DFT (LDA) predicts that Na<sub>5</sub>NiSC<sub>2</sub> (space group P4/mmm) (on the lattice of Na5NiSO2) has a highest spin magnetic moment among all atomic sites of 0.480 μB.

DFT-r2SCAN gives Mg2NiF6 (space group P42/mnm) a highest spin magnetic moment among all atomic sites of 1.780 μB.